Calculations on orthorhombic Ag2CuGeS4 (space group Pmn2_1, no. 31) with r²SCAN yield a states at the Fermi level of 0.66 per eV per atom.

With r²SCAN, we obtain for orthorhombic Ti6Co5Zn (space group Immm, no. 71) a states at the Fermi level of 0.59 per eV per atom.